Calculated properties

crystal & space group & case & method & remark & result \\
\hline
H12CrP4Cl2I & C2/m & - & DFT (LDA) & - & maximum spin magnetic moment on a single atom 2.981 μ_B \\
AlFeBi2O6 & R-3 & +1% biaxial strain in the (0001) plane & DFT (PBE) & - & maximum spin magnetic moment on a single atom 3.977 μ_B; strain-induced change in total energy 2.100 meV atom⁻¹; average in-plane stress (σxx + σyy)/2 (tensile > 0) 3.111 GPa \\
Cr4MgCoO8 & F-43m & - & DFT (r2SCAN) & not the ground state & maximum spin magnetic moment on a single atom 2.913 μ_B \\
V3MnCu2O8 & P31c & - & PBE+U & - & maximum spin magnetic moment on a single atom 4.580 μ_B \\